α-MnCl₂·4H₂O; r2SCAN+SOC; mL(Mn) with the spin axis along [1 0 −0.07]: 0.003 μB; Mn orbital moment for magnetization along the b axis: 0.002 μB
AgMnS₂ in P6₃/mmc; r2SCAN+SOC; orbital moment of Mn for c-axis magnetisation: 0.006 μB; orbital moment of Mn for a-axis magnetisation: 0.000 μB
MgMnGa₂ in P4/mmm; r2SCAN+SOC; orbital moment of Mn for c-axis magnetisation: 0.015 μB; orbital moment of Mn for a-axis magnetisation: 0.011 μB
ZrTi₃Mn₂ in P4/mmm; r2SCAN+SOC; orbital moment of Mn for c-axis magnetisation: 0.011 μB; orbital moment of Mn for a-axis magnetisation: 0.013 μB
NiPt₂Au in R3̄m; r2SCAN+SOC; orbital moment of Ni for c-axis magnetisation: 0.042 μB; orbital moment of Pt for c-axis magnetisation: 0.042 μB; orbital moment of Ni for a-axis magnetisation: -0.001 μB; orbital moment of Pt for a-axis magnetisation: 0.066 μB; orbital moment of Au for a-axis magnetisation: 0.002 μB
Hf₃FeGa₃Ge₂ in P6̄2m; r2SCAN+SOC; orbital moment of Hf for c-axis magnetisation: -0.010 μB; orbital moment of Fe for c-axis magnetisation: 0.051 μB; μ_orb of Hf (spins ∥ [120]): 0.007 μB; μ_orb of Fe (spins ∥ [120]): 0.050 μB
TiFeSi in Pnma; r2SCAN+SOC; Ti orbital moment for magnetization along the b axis: -0.017 μB; Fe orbital moment for magnetization along the b axis: 0.055 μB; orbital moment of Ti for a-axis magnetisation: -0.014 μB; orbital moment of Fe for a-axis magnetisation: 0.050 μB
IrPd4Pt4 in I4/mmm; r2SCAN+SOC; orbital moment of Ir for c-axis magnetisation: 0.245 μB; orbital moment of Pd for c-axis magnetisation: 0.006 μB; orbital moment of Pt for c-axis magnetisation: 0.120 μB; orbital moment of Ir for a-axis magnetisation: 0.162 μB; orbital moment of Pd for a-axis magnetisation: 0.015 μB; orbital moment of Pt for a-axis magnetisation: 0.118 μB
FeRh6Ir in Fm-3m; r2SCAN+SOC; orbital moment of Fe for c-axis magnetisation: 0.058 μB; orbital moment of Rh for c-axis magnetisation: 0.011 μB; orbital moment of Fe for a-axis magnetisation: 0.060 μB; orbital moment of Rh for a-axis magnetisation: 0.008 μB
Ni₂Pt₂Cu in Immm; r2SCAN+SOC; orbital moment of Ni for c-axis magnetisation: 0.043 μB; orbital moment of Pt for c-axis magnetisation: 0.053 μB; Pt orbital moment for magnetization along the b axis: 0.052 μB
MgMnBr₆ in P3̄1m; r2SCAN+SOC; orbital moment of Br for c-axis magnetisation: 0.013 μB; μ_orb of Br (spins ∥ [210]): 0.011 μB
V₄Mo₃Mn in P4/mmm; r2SCAN+SOC; orbital moment of Mn for c-axis magnetisation: 0.011 μB; orbital moment of Mn for a-axis magnetisation: 0.011 μB
CrMnP₂ in P2₁/m; r2SCAN+SOC; Cr orbital moment for magnetization along the b axis: -0.011 μB; Mn orbital moment for magnetization along the b axis: 0.012 μB; mL(Cr) with the spin axis along [1 0 0.12]: -0.013 μB; mL(Mn) with the spin axis along [1 0 0.12]: 0.008 μB
AlCr₃VTe₈ in R3m; r2SCAN+SOC; orbital moment of Al for c-axis magnetisation: 0.002 μB; orbital moment of Cr for c-axis magnetisation: 0.018 μB; orbital moment of Al for a-axis magnetisation: 0.000 μB; orbital moment of Cr for a-axis magnetisation: 0.016 μB
RaMn(CO₃)F₂ in P6₃/m; r2SCAN+SOC; orbital moment of Mn for c-axis magnetisation: 0.001 μB; orbital moment of Mn for a-axis magnetisation: 0.002 μB
TiVMnN in I4mm; r2SCAN+SOC; orbital moment of Mn for c-axis magnetisation: 0.012 μB; orbital moment of Mn for a-axis magnetisation: 0.007 μB
Fe2CrAl in Fm-3m; r2SCAN+SOC; orbital moment of Fe for c-axis magnetisation: 0.052 μB; orbital moment of Cr for c-axis magnetisation: -0.011 μB; orbital moment of Fe for a-axis magnetisation: 0.049 μB; orbital moment of Cr for a-axis magnetisation: -0.009 μB
La3Al2CrO9 in P-3m1; r2SCAN+SOC; mL(Cr) with the spin axis along [0.08 0.17 1]: -0.021 μB
CoRhZnGe in F4̄3m; r2SCAN+SOC; orbital moment of Co for c-axis magnetisation: 0.038 μB; orbital moment of Co for a-axis magnetisation: 0.050 μB
Al₂CrS₄ in P1̄; r2SCAN+SOC; mL(Cr) with the spin axis along [1 −0.90 −0.16]: -0.007 μB
FeCoPt2 in I4/mmm; r2SCAN+SOC; orbital moment of Fe for c-axis magnetisation: 0.069 μB; orbital moment of Pt for c-axis magnetisation: 0.073 μB; orbital moment of Fe for a-axis magnetisation: 0.085 μB; orbital moment of Co for a-axis magnetisation: 0.072 μB; orbital moment of Pt for a-axis magnetisation: 0.078 μB
Sr₂FeAuO₆ in C2/m; r2SCAN+SOC; Fe orbital moment for magnetization along the b axis: 0.012 μB; μ_orb of Fe (spins ∥ [2 0 1̄]): 0.013 μB
Sc2FeAl3 in P63/mmc; r2SCAN+SOC; μ_orb of Fe (spins ∥ [120]): 0.058 μB; orbital moment of Fe for a-axis magnetisation: 0.058 μB
Na₂Tl₂MnO₆ in C2/m; r2SCAN+SOC; mL(Mn) with the spin axis along [0.02 0 1]: -0.018 μB; mL(Mn) with the spin axis along [1 0 0.28]: -0.016 μB
Mg₅MnSb₄ in P3m1; r2SCAN+SOC; orbital moment of Mn for a-axis magnetisation: 0.031 μB; mL(Mn) with the spin axis along [0.50 1 0.14]: 0.026 μB
CrRh₄ in I4/m; r2SCAN+SOC; orbital moment of Cr for c-axis magnetisation: 0.015 μB; orbital moment of Rh for c-axis magnetisation: 0.029 μB; orbital moment of Cr for a-axis magnetisation: 0.018 μB; orbital moment of Rh for a-axis magnetisation: 0.032 μB
VCrNiIr in Pmmm; r2SCAN+SOC; Ir orbital moment for magnetization along the b axis: 0.012 μB
TiV2Mn3 in P4/mmm; r2SCAN+SOC; orbital moment of Ti for a-axis magnetisation: -0.014 μB
Fe₃Ge₂ in R3̄m; r2SCAN+SOC; orbital moment of Fe for c-axis magnetisation: 0.054 μB; orbital moment of Fe for a-axis magnetisation: 0.052 μB
ScZrFe10 in Pmmm; r2SCAN+SOC; orbital moment of Zr for c-axis magnetisation: -0.020 μB; Zr orbital moment for magnetization along the b axis: -0.020 μB
SrPb₂CrF₈ in P1̄; r2SCAN+SOC; mL(Cr) with the spin axis along [1 0.67 0.28]: -0.036 μB; mL(Cr) with the spin axis along [−0.77 1 −0.44]: -0.010 μB
Fe2NbIn in P4/mmm; r2SCAN+SOC; orbital moment of Fe for c-axis magnetisation: 0.057 μB